| formula | space group | system | theory | remark | result |
|---|---|---|---|---|---|
| tetragonal V4Fe5Ge | P4/mmm, No. 123 | - | r2SCAN | doubtful | electronic DOS in a window of about ±0.2 eV centered on the Fermi energy 0.844 states/eV per atom; DOS spin polarization near EF -2.42 %; maximum site-projected spin moment 2.445 μB |
| hexagonal Y2SnC | P63/mmc, No. 194 | uniaxial strain ∥ [11-20]: -3.6%, transverse dimensions constant | TM | - | electronic DOS in a window of about ±0.2 eV centered on the Fermi energy 0.373 states/eV per atom |
| orthorhombic Co3Pt2PdNi2 | Pmmm, No. 47 | - | MACE-MPA-0 (machine-learned potential) | - | V/N 12.9 Å^3/atom |
| monoclinic Ag2SnSbSe4 | P2/m, No. 10 | - | r2SCAN | - | a-axis lattice constant 6.960 angstrom; cell parameter along the b axis 4.055 angstrom; c lattice constant 7.050 angstrom; density 6.846 g/cm3; mean nearest-neighbour (NN) spacing 2.846 angstrom; lattice angle β of the conventional cell 109.7 degrees |